* amorphous InGaZnO4 of low density (4.75 g/cm³), metal with a share of the trapped electrons at an O vacancy (charge 0): HSE06 on r2SCAN geometries (remark: such values missed their lab check; a learned potential made the glass; most sites include a lasting rearrangement of the glass) mean absolute ⁶⁷Zn NQCC (C_Q) across 7 sites where that atom is Zn 33.7 MHz, unsigned ⁶⁷Zn QCC (C_Q), min. over 7 Zn sites 13.3 MHz, unsigned ⁶⁷Zn QCC (C_Q), max. over 7 Zn sites 47.9 MHz, ⁶⁷Zn NQCC (C_Q) magnitude scatter (1σ, N = 7 Zn sites) 15.8 MHz, size of the quadrupole coupling C_Q of ⁶⁷Zn (mean over the 4 sites where it's bonded to 2 O) 46.3 MHz, size of the quadrupole coupling C_Q of ⁶⁷Zn (mean over the 3 sites where it's bonded to 3 O) 17.0 MHz